First-principles data

We ran r2SCAN on LaY (10-10) (space group No. 194) (6.4 Å film) and found that its work function is 3.09 eV.

We ran PBE+D3(BJ) on BiSbSe2Te (space group No. 10) and found that its hole mass (harmonic mean over directions) is 0.125 m_e.

When CHf6N3 (space group No. 6) is calculated with r²SCAN+rVV10, the density of states within about 0.4 eV of the Fermi level is 0.376 states/eV per atom.

When CHfN4Zr4 (space group No. 160) is calculated with WC, the density of states within about 0.4 eV of the Fermi level is 0.300 states/eV per atom.

We ran PBEsol on InN3Sc2 (10-10) (space group No. 164) (5.6 Å film) and found that its mean distance to the nearest neighbour is 2.029 Å, its distance between the film's outermost nuclei is 4.477 Å and its shortest distance between two atoms is 2.006 Å.

We ran PBEsol on NiPdRuSi6 (100) (space group No. 107) (5.9 Å film) (remark: doubtful: it includes the strain energy of another functional's geometry) and found that its surface energy is 1.48 J/m2.

We ran RPBE+D3 on BrI2Rb3 (space group No. 123) and found that its computed band gap is 3.80 eV.

We ran PBE on the Vac_Cd (q = 0) defect (next to 3 S and 1 Te) in Cd2MgS3TeZn (space group No. 6) (32-atom cell, from the pure elements) (remark: doubtful: it includes the strain energy of another functional's geometry) and found that its formation energy is 3.16 eV.